Calculated properties

CrMn6Ga3 [P21/m]
functional: r2SCAN
total magnetic moment per atom: 1.12 μB/atom

orthorhombic MnBAsO [#26]
functional: r2SCAN
total magnetic moment per atom: 0.00 μB/atom

cubic ScCoPdZn [#216]
functional: r2SCAN
total magnetic moment per atom: 0.00 μB/atom

V3Cr2Ga [P4/mmm]
functional: r2SCAN
total magnetic moment per atom: 0.00 μB/atom

orthorhombic Fe6Pd5Pt [#71]
functional: r2SCAN
total magnetic moment per atom: 1.75 μB/atom

CePdHg [P-62m]
functional: r2SCAN
total magnetic moment per atom: 0.00 μB/atom

tetragonal FeCo5Zn2B2 [#127]
functional: r2SCAN
total magnetic moment per atom: 0.00 μB/atom

orthorhombic MgNi6In6 [#71]
functional: r2SCAN
total magnetic moment per atom: 0.07 μB/atom